Computed values

HSE06 hybrid DFT predicts that Cu migration by the interstitial mechanism in CaF2 (fluorite-type, charge +1) (remark: r2SCAN's value in the smaller cell, where this and the later corrections are taken, differs from the larger cell's by 0.27 eV; this method missed its lab check) has a migration barrier in all three dimensions of 1.52 eV.
r2SCAN meta-GGA gives Na diffusing interstitially in zinc-blende CdTe (q = +1) (remark: this method missed its lab check) a migration barrier in all three dimensions of 0.59 eV.
RPA+ on r²SCAN's orbitals gives N diffusion via vacancies in wurtzite AlN (q = +3) (remark: not checked against measurements) a migration energy for a single jump over the second-shortest distance (3.11 Å) of 3.04 eV.
CCSD(T) embedded in RPA+ predicts that O-vacancy-assisted migration of O-site N in θ-Al2O3 (q = -1) (remark: At the highest saddle the closed shell isn't the lowest electronic state; The program warned of gap_may_close; A doubles amplitude reaches 0.19, so one determinant may be a poor start; this method missed its lab check) has an E_m along [0 1 0] of 4.86 eV.